formula, case, method, remark, ²H C_Q [MHz], quadrupolar asymmetry
amorphous InGaZnO_x (In/Ga/Zn molar ratio 10/1/1), "H atom (neighbours Ga at 1.55 Å (which has 3 O); nearest O at 2.75 and 2.77 Å) at an O vacancy holding one H (charge -1; as H on metal; the missing O was bonded to 2 In and 1 Ga; nearest metals In at 1.6 Å, In at 2.1 Å, Ga at 2.4 Å, Zn at 3.6 Å and In at 3.9 Å)", HSE06 on r²SCAN geometries, "such values missed their lab check, which had only other elements; a learned potential made the glass; it may ionize in a larger cell; metals trap two of the electrons, and in HSE06 such forms are almost never as stable as charge +1", 0.078, 0.02
amorphous oxide of In and Zn in the atomic ratio 2:1, "H atom (neighbours Zn at 1.65 Å (which has 4 O); nearest O at 2.48 and 2.65 Å; H at 1.49 Å) at two interstitial H from a split H2 (charge 0; as one H on metal and a hydroxyl; the metals nearest to either H are Zn at 1.6 Å, Zn at 2.4 Å, In at 2.5 Å, Zn at 2.6 Å and In at 2.7 Å)", DFT (r2SCAN), "such values missed their lab check, which had only other elements; a learned potential made the glass", 0.042, 0.34
amorphous Ga-Zn oxide (Ga:Zn = 2:1), "H atom (of a hydroxyl; nearest O at 0.963 and 2.61 Å; its O has Ga at 1.89 Å (which has 5 O)) at interstitial H (charge -1; as a hydroxyl; nearest metals Ga at 2.4 Å, Zn at 2.7 Å, Ga at 2.8 Å, Ga at 3.0 Å and Ga at 3.0 Å)", DFT (r2SCAN), "such values missed their lab check, which had only other elements; a learned potential made the glass; metals trap two of the electrons", 0.313, 0.05
amorphous oxide of In and Zn in the atomic ratio 5:1, "H atom (neighbours In at 1.82 Å (which has 4 O), In at 1.94 Å (3 O); nearest O at 2.54 and 2.71 Å) at an O vacancy holding two H (charge 0; as two H on metals; the missing O was bonded to 3 In; nearest metals In at 1.8 Å, In at 2.3 Å, In at 2.4 Å, In at 3.1 Å and In at 3.3 Å)", LAK on r²SCAN geometries, "such values missed their lab check, which had only other elements; a learned potential made the glass", 0.072, 0.14
amorphous InGaZnO_x (In/Ga/Zn molar ratio 3/2/1), "H atom (of a hydroxyl; nearest O at 1.019 and 1.57 Å; its O has Ga at 1.96 Å (which has 5 O), Ga at 1.98 Å (3 O), In at 2.42 Å (5 O)) at interstitial H (charge -1; as a hydroxyl; nearest metals Ga at 2.3 Å, In at 2.5 Å, Ga at 2.5 Å, In at 2.6 Å and In at 2.9 Å)", HSE06 on r²SCAN geometries, "such values missed their lab check, which had only other elements; a learned potential made the glass; metals trap two of the electrons, and in HSE06 such forms are almost never as stable as charge +1; includes a lasting rearrangement of the glass", 0.148, 0.10
amorphous InGaZnO_x (In/Ga/Zn molar ratio 2/1/1), "H atom (neighbours Zn at 1.66 Å (which has 4 O), In at 1.98 Å (5 O); nearest O at 2.42 and 2.48 Å) at an O vacancy holding one H (charge -1; as H on metal; the missing O was bonded to 1 In, 1 Ga and 1 Zn; nearest metals Ga at 1.5 Å, In at 1.8 Å, Zn at 2.1 Å, In at 3.6 Å and In at 3.6 Å)", HSE06 on r²SCAN geometries, "such values missed their lab check, which had only other elements; a learned potential made the glass; it may ionize in a larger cell; metals trap two of the electrons, and in HSE06 such forms are almost never as stable as charge +1", 0.046, 0.47
amorphous oxide of In and Ga in the atomic ratio 2:1, "H atom (of a hydroxyl; nearest O at 0.968 and 2.29 Å; its O has In at 2.18 Å (which has 5 O), In at 2.18 Å (6 O)) at interstitial H (charge -1; as a hydroxyl; nearest metals In at 2.5 Å, In at 2.6 Å, In at 2.7 Å, Ga at 2.8 Å and Ga at 3.1 Å)", LAK on r²SCAN geometries, "such values missed their lab check, which had only other elements; a learned potential made the glass; metals trap two of the electrons, and in HSE06 such forms are almost never as stable as charge +1; includes a lasting rearrangement of the glass", 0.297, 0.08
amorphous InGaZnO_x (In/Ga/Zn molar ratio 4/1/1), "H atom (neighbours Zn at 1.75 Å (which has 3 O), In at 1.84 Å (5 O); nearest O at 2.51 and 2.82 Å) at interstitial H (charge -1; as H on metal; nearest metals Zn at 1.8 Å, In at 1.8 Å, Zn at 3.2 Å, Ga at 3.4 Å and Ga at 3.7 Å)", HSE06 on r²SCAN geometries, "such values missed their lab check, which had only other elements; a learned potential made the glass; usually not the lowest form at this charge; includes a lasting rearrangement of the glass", 0.067, 0.21